Computed values

tetragonal KIn$_{4}$I$_{5}$ [I4/m] | r²SCAN+rVV10 | volume 41.3 Å³/atom
tetragonal Au$_{2}$CoSnS$_{4}$ [I$\bar{4}$2m] | r²SCAN+rVV10 | volume 21.2 Å³/atom